GGA-PBEsol predicts that a (100)-oriented surface of tetragonal Pd2UGe2 (I4/mmm, no. 139) (slab thickness = 8.2 Å) (remark: not the ground state) has a N(E) within ~0.2 eV of E_F of 1.845 states/eV per atom and an electron spin polarization in an energy window around E_F of 60.01 %.